DFT results

[GGA-PBEsol] SrCaAgP [#216] (remark: without LO-TO splitting): highest phonon wavenumber at q = 0 (without LO–TO splitting) = 163 cm^-1
[PET-OMat-S (machine-learned potential)] Hf2Sn [I4/mcm] (remark: without LO-TO splitting): highest phonon wavenumber at q = 0 (without LO–TO splitting) = 244 cm^-1